Relaxed structures from a DFT study of Si on B's site at the As core of the 30° Shockley partial in BAs (F-43m)

They can include metastable forms and reference structures, such as a clean host or a free molecule. Learned potentials proposed many of the starting structures, and made any amorphous part.

The defect in the dipole's cell (As288B287Si, charge -1), relaxed in r2SCAN:
576
Lattice="18.0959 -16.6167 0.8433 17.1672 16.6167 -0.6945 0 0 13.5337" pbc="T T T"
As 10.555 7.956 -0.276
B 12.53 8.638 -0.173
B 24.262 8.651 -0.2
B 14.582 3.106 -0.069
As 14.53 5.178 -0.122
As 20.401 5.181 -0.092
B 16.486 5.867 -0.095
B 22.34 5.881 -0.134
As 16.467 7.938 -0.105
As 22.322 7.944 -0.139
B 18.422 8.627 -0.096
As 12.547 10.721 -0.149
As 18.428 10.698 -0.07
B 14.523 11.398 -0.083
B 20.381 11.387 -0.084
B 12.864 0.334 0.047
As 18.513 2.414 -0.025
B 20.447 3.112 -0.048
As 14.57 13.473 -0.013
As 20.41 13.46 -0.025
B 16.544 14.167 0.014
B 10.963 -2.495 0.229
B 22.658 -2.406 0.22
As 24.71 -5.851 0.374
B 9.046 -5.246 0.444
As 26.688 -3.016 0.42
As 7.093 -5.918 0.519
B 26.683 -5.129 0.467
As 9.03 -3.195 0.458
B 5.191 -2.469 0.633
B 28.708 -2.374 0.775
As 5.27 -0.374 0.77
B 3.364 0.342 0.832
As 34.762 -0.356 0.975
B 32.85 0.351 1.021
As 3.543 2.429 1.008
B 5.542 3.116 1.081
As 28.852 -0.295 1.158
As 5.59 5.192 1.154
B 29.114 3.184 1.299
As 29.14 5.232 1.327
B 7.575 5.86 1.303
As 9.567 2.495 1.402
B 25.253 5.914 1.449
B 9.566 8.662 1.383
As 27.181 2.523 1.49
B 11.595 3.079 1.535
As 11.559 5.168 1.48
As 23.323 5.195 1.544
B 13.528 5.863 1.549
As 13.515 7.943 1.536
As 25.242 7.961 1.458
Si 9.52 0.181 1.564
As 15.579 2.408 1.649
As 21.437 2.422 1.644
B 23.361 3.129 1.584
As 17.471 5.172 1.607
B 19.417 5.863 1.6
As 19.394 7.929 1.592
B 15.482 8.628 1.582
B 21.339 8.616 1.566
As 15.493 10.704 1.61
As 21.333 10.674 1.591
B 17.456 11.392 1.632
B 21.537 0.35 1.725
B 17.522 3.103 1.653
As 17.494 13.466 1.695
B 19.45 14.162 1.691
B 17.746 -13.475 1.847
As 13.777 -0.37 1.782
As 19.607 -0.349 1.755
As 25.399 -0.293 1.752
B 15.696 0.336 1.756
As 15.789 -14.175 1.857
As 17.797 -11.404 1.908
B 19.76 -10.712 1.924
As 19.78 -8.638 1.948
B 15.869 -7.948 1.946
As 15.856 -5.88 1.932
B 17.802 -5.187 1.919
As 11.928 -3.151 1.941
As 17.759 -3.116 1.867
B 13.853 -2.442 1.877
B 19.702 -2.421 1.865
B 13.916 -10.701 1.961
As 13.923 -8.64 1.978
B 21.744 -7.949 1.989
As 21.739 -5.871 1.97
B 11.955 -5.219 1.988
B 23.701 -5.171 2.032
As 23.669 -3.091 1.962
B 25.621 -2.357 2.02
As 25.692 -8.657 2.131
B 10.03 -7.987 2.08
As 10.024 -5.942 2.092
As 27.678 -5.854 2.204
B 6.104 -5.269 2.239
B 8.022 -2.585 2.222
B 27.167 0.571 2.176
As 6.1 -3.224 2.291
B 29.664 -5.193 2.375
As 29.705 -3.113 2.452
B 31.708 -2.441 2.53
As 2.365 -0.359 2.507
B 0.45 0.347 2.549
B 6.136 0.32 2.519
As 31.899 -0.356 2.7
As 7.851 -0.638 2.847
B 30.024 0.348 2.779
As 6.501 2.38 2.784
As 30.079 2.452 2.931
B 28.171 5.92 3.041
B 8.541 3.032 3.076
B 26.208 3.288 3.142
As 8.561 5.143 3.051
As 26.208 5.291 3.138
B 10.548 5.846 3.14
As 10.551 7.948 3.11
B 22.343 5.871 3.249
As 22.32 7.931 3.244
B 12.526 8.635 3.213
B 24.265 8.617 3.184
As 12.542 10.721 3.239
As 12.611 2.382 3.283
As 24.327 2.459 3.28
B 14.567 3.094 3.312
B 20.452 3.107 3.334
As 14.522 5.169 3.262
As 20.403 5.175 3.291
B 16.48 5.86 3.288
As 16.462 7.933 3.279
B 18.417 8.622 3.287
As 18.422 10.693 3.314
B 14.518 11.398 3.305
B 20.372 11.38 3.3
B 18.622 0.341 3.44
B 24.363 0.369 3.39
As 18.518 2.412 3.357
As 14.561 13.474 3.378
As 20.393 13.452 3.361
B 16.534 14.166 3.406
As 18.695 -14.178 3.527
B 16.77 -2.426 3.547
As 10.866 -0.444 3.547
As 16.692 -0.354 3.458
As 22.48 -0.336 3.456
B 12.773 0.308 3.454
B 14.847 -13.466 3.578
B 20.671 -13.479 3.551
As 14.881 -11.399 3.632
As 20.73 -11.405 3.616
B 16.831 -10.709 3.611
As 16.844 -8.638 3.633
B 18.798 -7.948 3.636
As 18.787 -5.876 3.621
B 14.876 -5.194 3.624
B 20.741 -5.185 3.642
As 14.836 -3.126 3.575
As 20.698 -3.113 3.584
B 22.644 -2.406 3.607
B 22.707 -10.722 3.678
As 22.731 -8.639 3.698
B 12.949 -7.956 3.683
As 12.938 -5.896 3.672
B 10.94 -2.508 3.655
As 11.008 -8.654 3.752
B 24.705 -7.949 3.79
As 24.713 -5.853 3.758
B 9.052 -5.31 3.816
B 26.689 -5.137 3.848
As 9.038 -3.284 3.832
As 26.703 -3.031 3.797
As 7.09 -5.949 3.9
B 5.164 -2.472 4.019
B 27.228 0.566 4
B 28.735 -2.392 4.137
As 5.16 -0.366 4.175
B 3.289 0.353 4.239
As 34.739 -0.356 4.39
As 28.984 -0.319 4.419
B 32.82 0.349 4.436
As 3.528 2.434 4.398
B 5.537 3.112 4.468
As 5.587 5.19 4.54
As 27.213 2.514 4.721
B 29.133 3.192 4.65
As 29.146 5.236 4.702
B 7.573 5.858 4.696
B 9.564 8.661 4.769
As 9.633 2.338 4.856
B 11.597 3.075 4.929
As 11.559 5.158 4.866
As 23.32 5.195 4.938
B 13.526 5.858 4.933
B 25.251 5.913 4.863
As 13.515 7.938 4.919
As 25.242 7.958 4.866
B 21.342 8.618 4.947
As 25.525 -0.279 5.012
As 15.578 2.407 5.029
As 21.432 2.422 5.036
B 17.522 3.103 5.033
B 23.355 3.13 4.976
As 17.471 5.173 4.988
B 19.418 5.863 4.981
As 19.396 7.93 4.974
B 15.481 8.624 4.966
As 15.494 10.699 4.994
As 21.338 10.679 4.972
B 17.455 11.388 5.016
B 15.7 0.336 5.132
B 21.518 0.349 5.134
As 17.493 13.462 5.08
B 19.445 14.16 5.078
As 15.781 -14.176 5.25
B 17.741 -13.476 5.239
As 13.779 -0.367 5.156
As 19.597 -0.35 5.158
B 9.868 0.284 5.219
As 17.794 -11.404 5.295
B 13.919 -10.698 5.341
B 19.757 -10.711 5.31
As 19.779 -8.636 5.332
B 15.87 -7.947 5.33
As 15.856 -5.88 5.317
B 17.801 -5.187 5.304
As 11.93 -3.169 5.332
As 17.757 -3.117 5.254
As 23.682 -3.08 5.34
B 13.851 -2.442 5.259
B 19.699 -2.421 5.253
As 13.925 -8.639 5.363
B 21.745 -7.946 5.374
As 21.742 -5.867 5.354
B 11.959 -5.231 5.378
B 23.708 -5.164 5.413
B 25.646 -2.344 5.383
As 25.691 -8.659 5.517
B 10.033 -8 5.47
As 10.03 -5.963 5.479
B 8.062 -2.612 5.545
As 27.674 -5.854 5.591
B 6.112 -5.26 5.614
As 8.041 -0.582 5.606
As 6.114 -3.208 5.664
B 29.657 -5.189 5.765
As 29.692 -3.103 5.848
B 6.224 0.322 5.843
B 31.688 -2.435 5.924
As 2.351 -0.361 5.907
B 0.455 0.349 5.944
As 31.801 -0.343 6.117
B 29.853 0.382 6.203
As 6.529 2.385 6.158
As 30.029 2.464 6.323
As 8.572 5.132 6.426
B 28.178 5.904 6.428
B 8.571 3.021 6.454
B 26.27 3.117 6.515
As 26.243 5.2 6.516
B 10.552 5.848 6.522
As 10.553 7.947 6.492
As 14.529 5.175 6.645
B 22.339 5.878 6.633
As 22.321 7.94 6.627
B 12.528 8.633 6.594
B 24.261 8.642 6.566
As 12.545 10.717 6.619
B 24.514 0.382 6.739
As 12.632 2.397 6.667
As 18.512 2.413 6.741
As 24.349 2.442 6.655
B 14.581 3.103 6.698
B 20.446 3.111 6.718
As 20.4 5.179 6.675
B 16.485 5.865 6.672
As 16.466 7.937 6.662
B 18.422 8.625 6.671
As 18.427 10.697 6.698
B 14.521 11.396 6.686
B 20.38 11.385 6.682
As 20.407 13.458 6.74
As 16.678 -0.354 6.844
As 22.563 -0.336 6.816
B 12.803 0.326 6.828
B 18.603 0.341 6.827
As 14.567 13.471 6.757
B 16.539 14.166 6.787
As 18.699 -14.177 6.915
B 20.672 -13.474 6.941
B 16.766 -2.427 6.932
As 10.903 -0.387 6.898
B 14.823 -13.473 6.967
As 14.872 -11.403 7.017
As 20.73 -11.403 7.003
B 16.826 -10.711 6.997
As 16.843 -8.64 7.017
B 18.798 -7.948 7.02
As 18.789 -5.875 7.004
B 14.872 -5.196 7.009
B 20.745 -5.182 7.025
As 14.831 -3.126 6.959
As 20.705 -3.108 6.965
B 10.944 -2.474 7.016
B 22.658 -2.406 6.987
B 22.707 -10.723 7.063
As 11.004 -8.661 7.144
As 22.731 -8.639 7.082
B 12.948 -7.962 7.07
As 12.935 -5.902 7.061
As 24.71 -5.851 7.142
B 24.705 -7.948 7.174
B 9.057 -5.295 7.183
B 26.683 -5.13 7.234
As 9.05 -3.267 7.189
As 26.688 -3.017 7.187
As 7.094 -5.93 7.28
B 5.185 -2.47 7.394
B 28.707 -2.374 7.543
As 5.247 -0.37 7.531
B 3.345 0.347 7.6
As 34.75 -0.356 7.76
B 32.842 0.351 7.8
As 3.545 2.431 7.777
As 28.852 -0.295 7.927
B 5.555 3.104 7.85
As 5.594 5.186 7.92
B 29.114 3.184 8.07
As 29.14 5.232 8.1
B 7.581 5.854 8.071
B 9.566 8.661 8.149
As 9.649 2.358 8.238
As 11.566 5.169 8.248
B 25.253 5.917 8.217
As 25.242 7.966 8.228
As 27.18 2.523 8.259
B 11.608 3.09 8.311
As 23.324 5.198 8.312
B 13.531 5.866 8.316
As 13.519 7.944 8.303
B 15.485 8.63 8.35
B 21.347 8.627 8.332
As 15.583 2.411 8.416
As 21.438 2.423 8.41
B 17.525 3.106 8.419
B 23.362 3.131 8.351
As 17.474 5.176 8.373
B 19.42 5.868 8.366
As 19.4 7.935 8.358
As 15.497 10.706 8.378
As 21.348 10.69 8.354
B 17.461 11.395 8.4
As 8.072 -0.554 8.469
As 13.77 -0.361 8.546
As 19.61 -0.348 8.52
As 25.399 -0.293 8.519
B 9.894 0.304 8.535
B 15.695 0.34 8.521
B 21.539 0.351 8.491
As 17.502 13.469 8.464
B 19.462 14.164 8.46
As 15.786 -14.175 8.629
B 17.743 -13.474 8.62
As 17.76 -3.116 8.634
B 13.847 -2.435 8.644
B 19.703 -2.42 8.632
As 17.795 -11.403 8.678
B 13.916 -10.703 8.73
B 19.757 -10.711 8.695
As 13.924 -8.644 8.747
As 19.779 -8.637 8.717
B 15.869 -7.948 8.714
As 15.857 -5.881 8.7
As 21.739 -5.869 8.737
B 17.802 -5.187 8.687
As 11.919 -3.146 8.709
As 23.668 -3.09 8.728
B 21.743 -7.947 8.756
B 11.953 -5.214 8.757
B 23.7 -5.169 8.797
B 25.62 -2.356 8.787
As 25.694 -8.661 8.896
B 10.027 -7.975 8.855
As 10.018 -5.925 8.867
B 8.077 -2.542 8.874
B 27.166 0.571 8.944
As 27.678 -5.854 8.97
B 6.124 -5.243 8.997
As 6.141 -3.188 9.039
B 29.664 -5.194 9.142
As 29.704 -3.114 9.22
B 6.358 0.311 9.211
B 31.707 -2.442 9.299
As 2.394 -0.358 9.285
B 0.468 0.347 9.327
As 31.895 -0.356 9.473
As 6.557 2.381 9.537
B 30.022 0.348 9.551
As 30.079 2.451 9.701
B 8.581 3.036 9.832
As 8.578 5.144 9.805
B 28.168 5.928 9.812
B 26.208 3.29 9.91
As 26.208 5.295 9.906
B 10.556 5.857 9.903
As 10.555 7.954 9.876
B 24.271 8.638 9.95
As 12.63 2.402 10.05
As 24.327 2.461 10.047
As 14.53 5.178 10.028
B 22.346 5.88 10.016
As 16.469 7.94 10.045
As 22.326 7.944 10.01
B 12.53 8.639 9.979
As 12.545 10.724 10.005
As 18.521 2.415 10.123
B 14.58 3.105 10.082
B 20.455 3.111 10.101
As 20.407 5.181 10.057
B 16.486 5.868 10.055
B 18.425 8.63 10.054
As 18.434 10.702 10.08
B 14.522 11.4 10.072
B 20.389 11.393 10.065
As 14.566 13.475 10.145
As 20.428 13.466 10.122
As 10.839 -0.382 10.238
As 16.7 -0.352 10.217
As 22.48 -0.335 10.223
B 12.767 0.331 10.214
B 18.628 0.343 10.203
B 24.363 0.37 10.157
B 16.541 14.167 10.173
As 18.701 -14.178 10.297
B 14.846 -13.466 10.348
B 20.678 -13.48 10.32
As 14.837 -3.125 10.337
B 16.772 -2.425 10.312
As 14.881 -11.399 10.401
As 20.732 -11.406 10.384
B 16.83 -10.708 10.38
B 22.709 -10.723 10.441
As 16.845 -8.638 10.401
B 12.949 -7.956 10.448
B 18.798 -7.947 10.404
As 12.937 -5.898 10.434
As 18.788 -5.876 10.389
B 14.875 -5.194 10.39
B 20.741 -5.184 10.409
As 20.699 -3.112 10.351
B 10.934 -2.456 10.396
B 22.644 -2.405 10.374
As 11.003 -8.642 10.525
As 22.732 -8.639 10.462
As 24.712 -5.851 10.521
B 24.705 -7.945 10.551
B 9.037 -5.219 10.577
B 26.688 -5.136 10.614
As 9.014 -3.151 10.582
As 26.702 -3.03 10.564
As 7.098 -5.919 10.666
B 5.216 -2.462 10.779
B 27.226 0.566 10.768
B 28.734 -2.392 10.905
As 5.361 -0.376 10.906
B 3.424 0.34 10.971
As 34.75 -0.356 11.157
As 28.981 -0.319 11.188
B 32.827 0.349 11.204
As 3.559 2.428 11.153
B 5.556 3.109 11.221
As 5.596 5.191 11.296
B 29.132 3.193 11.417
B 7.576 5.877 11.441
As 27.212 2.515 11.488
As 29.146 5.237 11.468
B 9.566 8.667 11.532
As 9.636 2.374 11.609
As 11.566 5.172 11.631
B 25.252 5.922 11.63
As 25.241 7.971 11.632
B 11.603 3.094 11.69
B 23.356 3.133 11.742
As 23.321 5.2 11.704
B 13.532 5.867 11.699
B 19.422 5.87 11.748
As 13.52 7.945 11.685
As 19.402 7.938 11.741
B 15.486 8.63 11.732
B 21.349 8.63 11.715
As 21.351 10.695 11.74
As 25.524 -0.279 11.779
As 15.586 2.413 11.796
As 21.433 2.424 11.803
B 17.527 3.107 11.801
As 17.476 5.178 11.756
As 15.499 10.704 11.76
B 17.463 11.393 11.781
As 17.507 13.467 11.843
B 19.468 14.164 11.837
As 13.803 -0.362 11.899
As 19.598 -0.348 11.924
B 9.832 0.314 11.867
B 15.716 0.341 11.886
B 21.519 0.351 11.901
As 15.784 -14.176 12.017
B 17.745 -13.476 12.005
As 17.758 -3.116 12.019
B 13.853 -2.438 12.021
B 19.699 -2.421 12.019
As 17.796 -11.404 12.061
B 13.919 -10.697 12.108
B 19.76 -10.712 12.077
As 13.925 -8.638 12.128
As 19.781 -8.637 12.099
B 15.87 -7.946 12.096
B 21.746 -7.946 12.139
As 15.856 -5.88 12.083
As 21.743 -5.867 12.12
B 11.958 -5.225 12.13
B 17.801 -5.186 12.071
As 11.93 -3.168 12.071
As 23.682 -3.08 12.107
B 10.022 -7.964 12.236
As 10.013 -5.907 12.244
B 23.708 -5.164 12.178
B 25.646 -2.344 12.15
As 25.691 -8.648 12.273
B 8.072 -2.492 12.346
As 27.675 -5.85 12.357
B 6.128 -5.233 12.385
As 6.145 -3.174 12.439
B 29.658 -5.186 12.531
As 29.693 -3.102 12.614
As 2.415 -0.359 12.646
B 31.69 -2.434 12.689
As 8.156 -0.471 12.732
B 0.496 0.347 12.693
B 6.302 0.336 12.652
As 31.802 -0.342 12.881
As 6.524 2.407 12.926
B 29.853 0.383 12.968
As 30.03 2.464 13.088
B 8.542 3.096 13.173
As 8.562 5.179 13.168
B 28.176 5.908 13.188
B 26.269 3.119 13.281
As 26.243 5.202 13.28
B 10.551 5.861 13.283
As 12.633 2.4 13.426
As 24.349 2.442 13.422
As 11.009 -0.432 13.475
B 24.513 0.382 13.506
As 16.679 -0.354 13.609
As 22.562 -0.336 13.584
B 18.604 0.342 13.593
As 18.711 -14.178 13.675
B 14.824 -13.472 13.732
B 20.684 -13.481 13.697
As 14.832 -3.126 13.722
As 20.705 -3.108 13.732
B 16.766 -2.426 13.697
As 14.872 -11.402 13.783
As 20.736 -11.407 13.765
B 16.827 -10.711 13.762
B 22.711 -10.724 13.824
As 16.844 -8.639 13.783
As 22.733 -8.64 13.846
B 12.946 -7.958 13.833
B 18.799 -7.947 13.786
As 12.933 -5.897 13.82
As 18.789 -5.875 13.771
B 14.872 -5.195 13.773
B 20.745 -5.182 13.791
As 11.002 -8.654 13.9
B 24.706 -7.948 13.938
